According to HSE06, a Ge_N center in aluminum nitride (AlN) (charge +2, spin 3/2, about C3v symmetry, nucleus: Al with 4 N at 1.86 to 1.90 Å, 4.9 Å from the atom with the most spin, mean of 6 alike) (remark: the isotropic part lacks core polarization) has a ²⁷Al isotropic hyperfine coupling constant of 2.54 MHz and an axial part b of the aluminum-27 hyperfine interaction (A∥ = A_iso + 2b) of 0.59 MHz. At the HSE06 level, As on Al's site in alpha-Al2O3 (space group R-3c) (charge -3, spin 1/2, about C1 symmetry, nucleus: Al with 6 O at 1.85 to 2.02 Å, 2.67 Å from the atom with the most spin) (remark: this charge is never the stable one; the isotropic part lacks core polarization) shows a ²⁷Al isotropic hyperfine coupling constant of 17.8 MHz and an axial part b of the aluminum-27 hyperfine interaction (A∥ = A_iso + 2b) of 5.01 MHz.